Within r²SCAN, NbYB4 (P6/mmm, hexagonal) is found to have an electrons per atom (filled shells, Y 4d) of 2.2, a band centre from the Fermi level (filled shells, Y 4d) of -3.23 eV, an electrons per atom (filled shells, Nb 4d) of 4.0, a band centre from the Fermi level (filled shells, Nb 4d) of -4.15 eV, an electrons per atom (filled shells, B 2p) of 2.4 and a band centre from the Fermi level (filled shells, B 2p) of -4.80 eV. Within r²SCAN, AlFeCe3S7 (P63, hexagonal) is found to have a computed band gap of 0.5 eV. Within r²SCAN, Ca2InSnN (P4/mmm) is found to have a field gradient Vzz (Ca) of -7.91 ×10²¹ V/m², a field gradient's asymmetry (Ca) of 0.06, a quadrupole coupling size (Ca) of 7.80 MHz, a highest NQR line (Ca) of 1.67 MHz, a field gradient Vzz (In) of -9.40 ×10²¹ V/m² and a field gradient's asymmetry (In) of 0.00. Within r²SCAN, Mg6La2Si3 (P-62m, hexagonal) is found to have an electrons per atom (filled shells, La 5d) of 2.5, a band centre from the Fermi level (filled shells, La 5d) of -2.09 eV, an electrons per atom (filled shells, La 4f) of 0.2, a band centre from the Fermi level (filled shells, La 4f) of -1.47 eV, an electrons per atom (filled shells, Si 3p) of 3.9 and a band centre from the Fermi level (filled shells, Si 3p) of -2.36 eV. Within r²SCAN+U, RhNiF6 (R-3, rhombohedral) is found to have an elastic constant (C11) of 78.0 GPa, an elastic constant (C12) of 6.1 GPa, an elastic constant (C13) of 40.2 GPa, an elastic constant (C33) of 107 GPa, an elastic constant (C44) of 53.7 GPa and an elastic constant (C14) of -23.6 GPa. Within r²SCAN, La3CoC4 (C2/m) is found to have a width of hyperbolic range of 0.00 eV and a mean interband ε2 from 800 to 2500 nm of 34. Within r²SCAN, BiAu4Pd3 (Immm, orthorhombic) is found to have an interband ε2 (3 eV) of 11 and an interband ε2 (5 eV) of 6.4. Within r²SCAN, Sc2Mn5B4 (Fmmm) is found to have a permittivity at 633 nm (ε1) of 1.7 and a permittivity at 633 nm (ε2) of 21. C17H16O3S (P-1, triclinic) was studied in r²SCAN + SOC, where its valence spin splitting equals 0.00 meV, its valence spin splitting coefficient α equals 0.00 eV Å, its conduction spin splitting equals 0.00 meV and its conduction spin splitting coefficient α equals 0.00 eV Å. Within r²SCAN+rVV10, Bi2AlBa2 (Ibam, orthorhombic) is found to have a states at Fermi level with spin-orbit coupling of 0.52 per eV per atom. Within r²SCAN, Ti8CrBi2 (Immm) is found to have a states at the Fermi level per eV per atom of its element (Ti 3d) of 0.77, a states at the Fermi level per eV per atom of its element (Cr 3d) of 0.39, a states at the Fermi level per eV per atom of its element (Bi 6s) of 0.006 and a states at the Fermi level per eV per atom of its element (Bi 6p) of 0.088. Within r²SCAN, Pt12AgZn3 (P4/mmm) is found to have a states at the Fermi level per eV per atom of its element (Pt 5d) of 0.86, a states at the Fermi level per eV per atom of its element (Ag 4d) of 0.13 and a states at the Fermi level per eV per atom of its element (Zn 3d) of 0.014. PtNiZr (Cmcm, orthorhombic) was studied in r²SCAN, where its mean Bader charge (Zr) equals 1.73 e, its mean Bader charge (Ni) equals -0.58 e and its mean Bader charge (Pt) equals -1.15 e. Within r²SCAN, Ag3Pd2Mg3 (P-62m, hexagonal) is found to have a bulk modulus of 86 GPa. Tl3PuCl6 (P21/c) was studied in HSE06, where its computed band gap equals 3.5 eV. C8H2ClIN2S2Se2 (Pc, monoclinic) was studied in r²SCAN+rVV10, where its formation energy equals 0.3 eV/atom. PdCuO2 (Pmmm, orthorhombic) was studied in r²SCAN+U, where its absorption of a small sphere in water (400 to 700 nm) equals 17 μm²/μm³ and its absorption of a small sphere in water (700 to 1350 nm) equals 2.7 μm²/μm³. MgCaF4 (C2/c, monoclinic) was studied in r²SCAN, where its hole mass (at 4° from the normal to the ab plane) equals 5.2 m_e, its hole mass (at 4° from a) equals 12 m_e and its hole mass (along b) equals 18 m_e. CrPt2Cu (P4/mmm) was studied in r²SCAN, where its absorption of a small sphere in water (400 to 700 nm) equals 12 μm²/μm³ and its absorption of a small sphere in water (700 to 1350 nm) equals 4.0 μm²/μm³. NaCuO2 (C2/m) was studied in HSE06, where its computed band gap equals 2.5 eV. Within HSE06, C10H16Cl2N4O8 (P-1) is found to have a computed band gap of 6.0 eV. SnIn2Ag8 (C2/m, monoclinic) was studied in r²SCAN, where its formation energy equals 0.0 eV/atom. Within r²SCAN+U+rVV10, V3K2Br8 (C2/m, monoclinic) is found to have a net magnetic moment of 0.2 μB/atom. Within r²SCAN, In3Pd2La2 (C2/m, monoclinic) is found to have an electrons per atom (filled shells, In 5s) of 1.1, a band centre from the Fermi level (filled shells, In 5s) of -5.85 eV, an electrons per atom (filled shells, In 5p) of 2.0 and a band centre from the Fermi level (filled shells, In 5p) of -2.58 eV.